When the (011) face of ordered Ga$_{0.75}$Al$_{0.25}$N in Pm, monoclinic is calculated with DFT-LDA, the surface energy is 2.1 J/m2.
We ran the study of a defect in HSE06 (with r2SCAN+rVV10's lattice and size correction) on a tungsten-on-magnesium substitution in magnesium cadmium zinc selenide Mg$_2$CdZnSe$_4$ in I$\bar{4}$2m, tetragonal and found that its defect's donor level by HSE06, below the conduction-band bottom is 0.27 eV and its defect's deepest level by HSE06, from the nearer band edge is 1.16 eV.
We ran HSE06 hybrid DFT on zinc-blende aluminum nitride and found that its complexity factor of the holes in HSE06 is 10.9, its hole mass in HSE06, in the lightest direction is 1.40 mₑ, its hole mass in HSE06, in the heaviest direction is 1.40 mₑ, its least vertical distance from the holes' band to the next, near its edge, in HSE06 is 0.00 eV, its assured complexity factor of the holes in HSE06 is 6.9 and its assured density-of-states mass of the holes in HSE06 is 5.05 mₑ.
We ran a hydrogen-like model (on r2SCAN's band mass) on calcium in an interstitial position in ordered Sc$_{0.125}$Ga$_{0.875}$N in Cm, monoclinic (remark: a hydrogen-like estimate) and found that its defect's donor level, below the conduction-band bottom is 0.03 eV and its defect's deepest level, from the nearer band edge is 0.11 eV.
We ran r2SCAN meta-GGA on the zirconium tin antimonide Zr$_3$Sn$_4$Sb$_2$ in C2, monoclinic and found that its density is 8.03 g/cm³, its energy above competing phases is 20 meV/atom, its cohesive energy is 4.38 eV/atom and its states at Fermi level is 0.33 per eV per atom.
We ran r2SCAN meta-GGA on Ca5Ge3 in I4/mcm and found that its formation energy is -0.7 eV/atom.
We ran r2SCAN+rVV10 on Pb2ZnO2Cl2 in C2/m and found that its magnetic moment is 0.0 μB/atom.
When La4Ge3 in I-43d (no spin) is calculated with r2SCAN meta-GGA, the density is 6.18 g/cm³, the cohesive energy is 4.88 eV/atom and the states at Fermi level is 0.025 per eV per atom.
We ran r2SCAN+rVV10 on the (21$\bar{3}$0) face of silver bismuth selenide Ag$_3$BiSe$_3$ in P$\bar{3}$1m, trigonal and found that its surface energy is 0.4 J/m2.
When silver in an interstitial position in ZnIn$_2$GeN$_4$ in I$\bar{4}$2m, tetragonal is calculated with r2SCAN meta-GGA (remark: may include the filling of a band, with the framework broken), the binding energy of one added Ag atom is -3.77 eV.
We ran the study of a defect in HSE06 (with r2SCAN's lattice and size correction) on an aluminum-on-titanium substitution in DyTiSbO$_6$ in P312, trigonal (remark: 4f levels left out) and found that its defect's donor level by HSE06, below the conduction-band bottom is 4.02 eV, its defect's acceptor level by HSE06, above the valence-band top is 0.91 eV and its defect's deepest level by HSE06, from the nearer band edge is 0.91 eV.
We ran RPA, on RPBE's structures on the (001) surface of alpha-WB in I41/amd (sites: 1) and found that its adsorption energy of H in the RPA is -0.46 eV, its adsorption energy of OH in the RPA is -0.47 eV and its adsorption energy of H less that of OH in the RPA is 0.01 eV.
We ran the study of a defect in HSE06 (with r2SCAN's lattice and size correction) on a chromium-on-silicon substitution in wollastonite-1A (calcium metasilicate) and found that its defect's donor level by HSE06, below the conduction-band bottom is 4.86 eV, its defect's acceptor level by HSE06, above the valence-band top is 4.22 eV and its defect's deepest level by HSE06, from the nearer band edge is 2.46 eV.
We ran r2SCAN meta-GGA on the palladium selenide Pd$_5$Se$_8$ in P$\bar{1}$, triclinic and found that its magnetic moment is 0.0 μB/atom.
We ran r2SCAN+rVV10 on wolframite-type scandium tantalate in P2/c, monoclinic and found that its shear modulus is 79 GPa and its Young's modulus is 209 GPa.
When the strontium calcium titanium oxide SrCaTi$_2$O$_6$ in Cmcm, orthorhombic is calculated with HSE06 hybrid DFT, the calculated least direct gap is 3.60 eV and the calculated band gap with spin-orbit coupling is 3.58 eV.
When the (121) surface of Hf3Rh4Si4 in Immm is calculated with r2SCAN meta-GGA, the work function is 4.5 eV.
When Li$_3$Rh$_2$Zn$_4$ intermetallic in P$\bar{3}$m1, trigonal is calculated with BEEF-vdW, the magnetic moment is 0.0 μB/atom.
We ran optB86b-vdW on TlAl$_{16}$Sb$_{15}$O$_{48}$ in R3, rhombohedral and found that its magnetic moment is 0.0 μB/atom.
We ran r2SCAN meta-GGA on nitrogen in an interstitial position in hafnium aluminum carbide Hf$_2$Al$_3$C$_4$ in P6$_3$/mmc, hexagonal and found that its volume that one added N atom takes up is 9.8 Å³ and its change of the cell's net moment with one N atom added is 0.00 μB.
We ran r2SCAN+rVV10 on the (010) face of Sc$_2$Se$_2$S in C2/m, monoclinic and found that its ionization potential is 5.6 eV.
When the (100) face of Li$_2$BaSiSe$_4$ in I$\bar{4}$2m, tetragonal is calculated with r2SCAN meta-GGA, the surface energy is 0.4 J/m2.
When the (01$\bar{1}$2) face of Chevrel-phase YMo$_6$Se$_8$ is calculated with r2SCAN meta-GGA, the surface energy is 0.6 J/m2.
When HoH$_2$I in R$\bar{3}$m, rhombohedral is calculated with derived from HSE06, and from the study of doping limits (r2SCAN+rVV10, against HSE06's band edges), the span between the two doping limits is 1.96 eV.
When Li17RhTa18O36 in P-3m1 is calculated with HSEsol (remark: the magnetic order is undecided), the magnetic moment is 0.0 μB/atom.
When the (114) face of Ba$_3$Ag$_4$Sn$_4$ intermetallic in Immm, orthorhombic is calculated with r2SCAN meta-GGA, the surface energy is 0.6 J/m2.
Experimentally, Ba3BP3O12 (Ibca) has a density of 4.208 g/cm³ (orthorhombic). We ran r2SCAN meta-GGA on Ba3BP3O12 in Ibca and found that its density is 4.15 g/cm³, its energy above competing phases is 3 meV/atom and its cohesive energy is 5.94 eV/atom.
We ran an estimate of the branch point (r2SCAN+rVV10) on α-cobalt metavanadate in C2/m, monoclinic (remark: by a rule for s and p bands) and found that its height of the branch point above the valence-band top is -0.22 eV.
When the (001) face of vanadium tungsten oxide VWO$_4$ in Pbcn, orthorhombic is calculated with r2SCAN meta-GGA, the surface energy is 1.1 J/m2.
When the (331) face of MgCu2-type BaPt$_2$ is calculated with r2SCAN meta-GGA, the work function is 2.8 eV.
We ran r2SCAN meta-GGA on interstitial Cl in HfTi4N4 in I4/m and found that its binding energy of one added Cl atom is -0.70 eV, its volume that one added Cl atom takes up is 10.8 Å³ and its change of the cell's net moment with one Cl atom added is 0.00 μB.
When MnAl$_2$ intermetallic in Immm, orthorhombic is calculated with r2SCAN meta-GGA, the mean energy of a set of vacancies is 1.77 eV.